Ni grown pseudomorphically on Al(110); PBEsol (remark: the same calculation in r2SCAN+rVV10 missed its lab check on wetting; two layers have merged into one denser, buckled layer; a layer relaxed to another structure in this method; includes a change of the substrate itself; a form with a torn or sheared substrate is lower); energy to add 3 monolayers together from the unstrained bulk metal, per cell with one atom in each -0.35 eV